r²SCAN predicts that a Ga atom (bonded to 4 O and 1 H; to 4 O without the defect; 2.10 Å from the defect) at interstitial H (charge -1; as H on metal; nearest metals Ga at 1.6 Å, Ga at 2.1 Å, Ga at 3.0 Å, Ga at 3.1 Å and Zn at 3.3 Å) in a-Ga-Zn-O (cation ratio Ga:Zn = 5:1) (remark: not checked against measurements; a learned potential made the glass; usually not the lowest form at this charge; includes a lasting rearrangement of the glass; without the cell's charged background, about 0.2 eV higher per unit of positive charge; with the core hole its sign may differ) has an initial-state Ga 1s core-level binding energy shift relative to the Ga average in the defect-free film of 0.23 eV and an initial-state Ga 1s core-level binding energy shift relative to the same atom in the defect-free structure of 0.03 eV.
r²SCAN predicts that a Ga atom (bonded to 4 O; 3.57 Å from the defect) at interstitial H (charge -1; as H on metal; nearest metals Zn at 1.6 Å, Ga at 2.2 Å, Ga at 2.4 Å, Ga at 2.9 Å and Ga at 3.0 Å) in amorphous Ga-Zn oxide (Ga:Zn = 1:1) (remark: not checked against measurements; a learned potential made the glass; usually not the lowest form at this charge; without the cell's charged background, about 0.2 eV higher per unit of positive charge; with the core hole its sign may differ) has an initial-state Ga 1s core-level binding energy shift relative to the Ga average in the defect-free film of -0.30 eV and an initial-state Ga 1s core-level binding energy shift relative to the same atom in the defect-free structure of 0.09 eV.
r²SCAN gives a Ga atom (bonded to 5 O; 3.98 Å from the defect) at an O vacancy (charge 0; the missing O was bonded to 3 In; nearest metals In at 1.3 Å, In at 1.9 Å, In at 2.5 Å, In at 3.6 Å and In at 3.6 Å) in In-Ga-Zn oxide (amorphous, 10:1:1 metal atomic ratio) (remark: not checked against measurements; a learned potential made the glass; includes a lasting rearrangement of the glass; with the core hole its sign may differ) an initial-state Ga 1s core-level binding energy shift relative to the Ga average in the defect-free film of -0.07 eV and an initial-state Ga 1s core-level binding energy shift relative to the same atom in the defect-free structure of 0.02 eV.
r²SCAN gives a Ga atom (bonded to 4 O; 2.66 Å from the defect) at an O vacancy holding one H (charge +1; as H on metal; the missing O was bonded to 1 In and 2 Ga; nearest metals Ga at 1.7 Å, In at 2.2 Å, Ga at 2.4 Å, Ga at 2.7 Å and Ga at 3.5 Å) in a-In-Ga-O (cation ratio In:Ga = 3:1) (remark: not checked against measurements; a learned potential made the glass; without the cell's charged background, about 0.2 eV higher per unit of positive charge; with the core hole its sign may differ) an initial-state Ga 1s core-level binding energy shift relative to the Ga average in the defect-free film of -0.02 eV and an initial-state Ga 1s core-level binding energy shift relative to the same atom in the defect-free structure of 0.20 eV.
r²SCAN gives a Ga atom (bonded to 4 O; 3.19 Å from the defect) at an O vacancy (charge +2; the missing O was bonded to 1 In and 2 Ga; nearest metals Ga at 2.3 Å, In at 2.3 Å, Ga at 2.8 Å, Ga at 3.2 Å and Ga at 3.2 Å) in In-Ga-Zn oxide (amorphous, 1:3:2 metal atomic ratio) (remark: not checked against measurements; a learned potential made the glass; without the cell's charged background, about 0.2 eV higher per unit of positive charge; with the core hole its sign may differ) an initial-state Ga 1s core-level binding energy shift relative to the Ga average in the defect-free film of 0.32 eV and an initial-state Ga 1s core-level binding energy shift relative to the same atom in the defect-free structure of 0.11 eV.
r²SCAN predicts that a Ga atom (bonded to 4 O; 3.39 Å from the defect) at an O vacancy (charge +2; the missing O was bonded to 3 Ga; nearest metals Ga at 2.1 Å, Ga at 2.6 Å, Ga at 2.7 Å, Ga at 3.1 Å and Ga at 3.4 Å) in a-In-Ga-O (cation ratio In:Ga = 1:5) (remark: not checked against measurements; a learned potential made the glass; includes a lasting rearrangement of the glass; without the cell's charged background, about 0.2 eV higher per unit of positive charge; with the core hole its sign may differ) has an initial-state Ga 1s core-level binding energy shift relative to the Ga average in the defect-free film of 0.01 eV and an initial-state Ga 1s core-level binding energy shift relative to the same atom in the defect-free structure of 0.08 eV.
r²SCAN predicts that a Ga atom (bonded to 4 O; 3.85 Å from the defect) at interstitial H (charge -1; as H on metal; nearest metals Zn at 1.7 Å, Zn at 1.8 Å, Zn at 2.9 Å, In at 3.0 Å and Ga at 3.6 Å) in low-density a-InGaZnO4 model with ρ = 5.24 g·cm⁻³ (remark: not checked against measurements; a learned potential made the glass; usually not the lowest form at this charge; includes a lasting rearrangement of the glass; without the cell's charged background, about 0.2 eV higher per unit of positive charge; with the core hole its sign may differ) has an initial-state Ga 1s core-level binding energy shift relative to the Ga average in the defect-free film of 0.20 eV and an initial-state Ga 1s core-level binding energy shift relative to the same atom in the defect-free structure of 0.02 eV.
r²SCAN predicts that a Ga atom (bonded to 5 O; 2.81 Å from the defect) at interstitial H (charge -1; as a hydroxyl; nearest metals Zn at 2.5 Å, Ga at 2.5 Å, Ga at 2.6 Å, Ga at 2.8 Å and Ga at 3.2 Å) in In-Ga-Zn oxide (amorphous, 2:3:1 metal atomic ratio) (remark: not checked against measurements; a learned potential made the glass; metals trap two of the electrons, and in HSE06 such forms are almost never as stable as charge +1; without the cell's charged background, about 0.2 eV higher per unit of positive charge; with the core hole its sign may differ) has an initial-state Ga 1s core-level binding energy shift relative to the Ga average in the defect-free film of -0.13 eV and an initial-state Ga 1s core-level binding energy shift relative to the same atom in the defect-free structure of -0.05 eV.
r²SCAN predicts that a Ga atom (bonded to 5 O; to 4 O without the defect; 3.92 Å from the defect) at interstitial H (charge -1; as H on metal; nearest metals Zn at 1.6 Å, Zn at 1.6 Å, Zn at 2.6 Å, Zn at 2.8 Å and Zn at 3.5 Å) in a-Ga-Zn-O (cation ratio Ga:Zn = 1:2) (remark: not checked against measurements; a learned potential made the glass; usually not the lowest form at this charge; includes a lasting rearrangement of the glass; without the cell's charged background, about 0.2 eV higher per unit of positive charge; with the core hole its sign may differ) has an initial-state Ga 1s core-level binding energy shift relative to the Ga average in the defect-free film of 0.16 eV and an initial-state Ga 1s core-level binding energy shift relative to the same atom in the defect-free structure of -0.03 eV.
r²SCAN predicts that a Ga atom (bonded to 4 O; 3.59 Å from the defect) at an O vacancy (charge 0; the missing O was bonded to 2 In and 2 Zn; nearest metals In at 1.7 Å, Zn at 2.1 Å, In at 2.2 Å, Zn at 2.6 Å and Ga at 3.2 Å) in In-Ga-Zn oxide (amorphous, 3:1:1 metal atomic ratio) (remark: not checked against measurements; a learned potential made the glass; with the core hole its sign may differ) has an initial-state Ga 1s core-level binding energy shift relative to the Ga average in the defect-free film of 0.16 eV and an initial-state Ga 1s core-level binding energy shift relative to the same atom in the defect-free structure of 0.06 eV.
r²SCAN gives a Ga atom (bonded to 4 O; 3.28 Å from the defect) at an O vacancy holding two H (charge +2; as one H on metal and a hydroxyl; the missing O was bonded to 3 In and 1 Ga; nearest metals In at 2.1 Å, Ga at 2.1 Å, In at 2.4 Å, In at 2.6 Å and In at 3.3 Å) in a-In-Ga-O (cation ratio In:Ga = 2:1) (remark: not checked against measurements; a learned potential made the glass; without the cell's charged background, about 0.2 eV higher per unit of positive charge; with the core hole its sign may differ) an initial-state Ga 1s core-level binding energy shift relative to the Ga average in the defect-free film of 0.16 eV and an initial-state Ga 1s core-level binding energy shift relative to the same atom in the defect-free structure of 0.05 eV.
r²SCAN gives a Ga atom (bonded to 4 O; 2.80 Å from the defect) at interstitial H (charge -1; as H on metal; nearest metals In at 1.8 Å, In at 1.9 Å, Ga at 2.8 Å, In at 3.4 Å and Ga at 3.5 Å) in In-Ga-Zn oxide (amorphous, 2:1:1 metal atomic ratio) (remark: not checked against measurements; a learned potential made the glass; usually not the lowest form at this charge; without the cell's charged background, about 0.2 eV higher per unit of positive charge; with the core hole its sign may differ) an initial-state Ga 1s core-level binding energy shift relative to the Ga average in the defect-free film of -0.19 eV and an initial-state Ga 1s core-level binding energy shift relative to the same atom in the defect-free structure of 0.03 eV.
r²SCAN predicts that a Ga atom (bonded to 4 O; 3.03 Å from the defect) at an O vacancy holding one H (charge -1; as H on metal; the missing O was bonded to 1 In and 2 Ga; nearest metals Ga at 1.7 Å, In at 1.8 Å, Ga at 2.3 Å, Ga at 3.2 Å and Ga at 3.3 Å) in In-Ga-Zn oxide (amorphous, 1:4:1 metal atomic ratio) (remark: not checked against measurements; a learned potential made the glass; metals trap two of the electrons, and in HSE06 such forms are almost never as stable as charge +1; without the cell's charged background, about 0.2 eV higher per unit of positive charge; with the core hole its sign may differ) has an initial-state Ga 1s core-level binding energy shift relative to the Ga average in the defect-free film of 0.38 eV and an initial-state Ga 1s core-level binding energy shift relative to the same atom in the defect-free structure of 0.06 eV.
r²SCAN gives a Ga atom (bonded to 5 O; 3.77 Å from the defect) at interstitial H (charge -1; as H on metal; nearest metals In at 1.9 Å, In at 2.0 Å, In at 2.2 Å, Zn at 2.9 Å and Ga at 3.2 Å) in amorphous In-Ga-Zn oxide (In:Ga:Zn = 2:2:1) (remark: not checked against measurements; a learned potential made the glass; usually not the lowest form at this charge; without the cell's charged background, about 0.2 eV higher per unit of positive charge; with the core hole its sign may differ) an initial-state Ga 1s core-level binding energy shift relative to the Ga average in the defect-free film of -0.47 eV and an initial-state Ga 1s core-level binding energy shift relative to the same atom in the defect-free structure of -0.08 eV.
r²SCAN gives a Ga atom (bonded to 5 O; to 4 O without the defect; 3.67 Å from the defect) at an O vacancy (charge 0; the missing O was bonded to 3 Ga; nearest metals Ga at 1.6 Å, Ga at 1.6 Å, Ga at 1.9 Å, Ga at 3.4 Å and Ga at 3.5 Å) in amorphous Ga2O3 (remark: not checked against measurements; a learned potential made the glass; with the core hole its sign may differ) an initial-state Ga 1s core-level binding energy shift relative to the Ga average in the defect-free film of -0.07 eV and an initial-state Ga 1s core-level binding energy shift relative to the same atom in the defect-free structure of -0.08 eV.
r²SCAN gives a Ga atom (bonded to 4 O; 3.34 Å from the defect) at interstitial H (charge -1; as a hydroxyl; nearest metals In at 2.6 Å, In at 2.7 Å, Ga at 2.8 Å, In at 2.8 Å and In at 3.0 Å) in a-In-Ga-O (cation ratio In:Ga = 1:1) (remark: not checked against measurements; a learned potential made the glass; the structure isn't a minimum in HSE06; metals trap two of the electrons, and in HSE06 such forms are almost never as stable as charge +1; includes a lasting rearrangement of the glass; without the cell's charged background, about 0.2 eV higher per unit of positive charge; with the core hole its sign may differ) an initial-state Ga 1s core-level binding energy shift relative to the Ga average in the defect-free film of -0.05 eV and an initial-state Ga 1s core-level binding energy shift relative to the same atom in the defect-free structure of -0.12 eV.
r²SCAN predicts that a Ga atom (with a share of the trapped electrons; neighbours O at 2.02, 2.06 and 2.12 Å; nearest metal Ga at 2.85 Å; 3.99 Å from the defect) at interstitial H (charge -1; as a hydroxyl; nearest metals Zn at 2.4 Å, Ga at 2.5 Å, Zn at 2.6 Å, Ga at 2.7 Å and Zn at 2.7 Å) in In-Ga-Zn oxide (amorphous, 1:2:1 metal atomic ratio) (remark: not checked against measurements; a learned potential made the glass; it may ionize in a larger cell; metals trap two of the electrons, and in HSE06 such forms are almost never as stable as charge +1; without the cell's charged background, about 0.2 eV higher per unit of positive charge; with the core hole its sign may differ) has an initial-state Ga 1s core-level binding energy shift relative to the Ga average in the defect-free film of -0.32 eV and an initial-state Ga 1s core-level binding energy shift relative to the same atom in the defect-free structure of -0.75 eV.
r²SCAN gives a Ga atom (bonded to 4 O; 3.45 Å from the defect) at interstitial H (charge -1; as H on metal; nearest metals Zn at 1.6 Å, Zn at 1.7 Å, Ga at 2.3 Å, Zn at 2.8 Å and In at 3.1 Å) in amorphous In-Ga-Zn oxide (In:Ga:Zn = 1:3:6) (remark: not checked against measurements; a learned potential made the glass; usually not the lowest form at this charge; without the cell's charged background, about 0.2 eV higher per unit of positive charge; with the core hole its sign may differ) an initial-state Ga 1s core-level binding energy shift relative to the Ga average in the defect-free film of 0.29 eV and an initial-state Ga 1s core-level binding energy shift relative to the same atom in the defect-free structure of -0.08 eV.
r²SCAN gives a Ga atom (bonded to 5 O; to 4 O without the defect; 3.95 Å from the defect) at an O vacancy holding two H (charge +2; as one H on metal and a hydroxyl; the missing O was bonded to 1 In, 1 Ga and 2 Zn; nearest metals Ga at 1.8 Å, Zn at 2.1 Å, In at 2.5 Å, Zn at 2.9 Å and Zn at 3.5 Å) in In-Ga-Zn oxide (amorphous, 4:2:3 metal atomic ratio) (remark: not checked against measurements; a learned potential made the glass; without the cell's charged background, about 0.2 eV higher per unit of positive charge; with the core hole its sign may differ) an initial-state Ga 1s core-level binding energy shift relative to the Ga average in the defect-free film of 0.14 eV and an initial-state Ga 1s core-level binding energy shift relative to the same atom in the defect-free structure of -0.03 eV.
r²SCAN predicts that a Ga atom (neighbours O at 1.84, 1.93, 1.94, 1.97 and 1.99 Å; nearest metal Ga at 3.02 Å; 2.48 Å from the defect) at interstitial H (charge +1; as a hydroxyl; nearest metals Ga at 2.5 Å, Ga at 2.5 Å, Ga at 2.7 Å, Ga at 3.3 Å and Ga at 3.5 Å) in a-In-Ga-O (cation ratio In:Ga = 1:2) (remark: not checked against measurements; a learned potential made the glass; without the cell's charged background, about 0.2 eV higher per unit of positive charge; with the core hole its sign may differ) has an initial-state Ga 1s core-level binding energy shift relative to the Ga average in the defect-free film of 0.15 eV and an initial-state Ga 1s core-level binding energy shift relative to the same atom in the defect-free structure of 0.45 eV.
r²SCAN gives a Ga atom (with a share of the trapped electrons; neighbours O at 1.84, 1.88 and 2.00 Å; nearest metal Zn at 2.49 Å; 2.49 Å from the defect) at interstitial H (charge -1; as a hydroxyl; nearest metals Ga at 2.5 Å, Ga at 2.5 Å, Zn at 2.6 Å, Zn at 2.7 Å and Ga at 3.1 Å) in a-Ga-Zn-O (cation ratio Ga:Zn = 2:1) (remark: not checked against measurements; a learned potential made the glass; metals trap two of the electrons, and in HSE06 such forms are almost never as stable as charge +1; includes a lasting rearrangement of the glass; without the cell's charged background, about 0.2 eV higher per unit of positive charge; with the core hole its sign may differ) an initial-state Ga 1s core-level binding energy shift relative to the Ga average in the defect-free film of 0.16 eV and an initial-state Ga 1s core-level binding energy shift relative to the same atom in the defect-free structure of 0.34 eV.
r²SCAN predicts that a Ga atom (bonded to 4 O; 3.67 Å from the defect) at interstitial H (charge +1; as a hydroxyl; nearest metals Zn at 2.5 Å, In at 2.5 Å, Zn at 2.7 Å, In at 2.8 Å and Ga at 3.5 Å) in amorphous In-Ga-Zn oxide (In:Ga:Zn = 3:1:2) (remark: not checked against measurements; a learned potential made the glass; includes a lasting rearrangement of the glass; without the cell's charged background, about 0.2 eV higher per unit of positive charge; with the core hole its sign may differ) has an initial-state Ga 1s core-level binding energy shift relative to the Ga average in the defect-free film of 0.22 eV and an initial-state Ga 1s core-level binding energy shift relative to the same atom in the defect-free structure of 0.23 eV.
r²SCAN gives a Ga atom (neighbours O at 1.81, 1.82, 1.85 and 1.86 Å; nearest metal In at 3.02 Å; 2.65 Å from the defect) at interstitial H (charge +1; as a hydroxyl; nearest metals Zn at 2.5 Å, In at 2.6 Å, Ga at 2.6 Å, In at 2.7 Å and In at 3.0 Å) in amorphous In-Ga-Zn oxide (In:Ga:Zn = 4:1:1) (remark: not checked against measurements; a learned potential made the glass; without the cell's charged background, about 0.2 eV higher per unit of positive charge; with the core hole its sign may differ) an initial-state Ga 1s core-level binding energy shift relative to the Ga average in the defect-free film of -0.58 eV and an initial-state Ga 1s core-level binding energy shift relative to the same atom in the defect-free structure of -0.39 eV.
r²SCAN gives a Ga atom (neighbours O at 1.77, 1.86, 1.87 and 1.88 Å; nearest metal Zn at 3.03 Å) in In-Ga-Zn oxide (amorphous, 5:1:3 metal atomic ratio) (defect-free, quenched sample 2) (remark: not checked against measurements; a learned potential made the glass) an initial-state Ga 1s core-level binding energy shift relative to the Ga average in the defect-free film of 0.01 eV.